With rev-vdW-DF2, we obtain for Hf2ZrSnSe3S5 in P1 an enthalpy of mixing ΔH_mix from the C2/m end members Hf2ZrSnSe8 and Hf2ZrSnS8 of -4.173 meV per atom.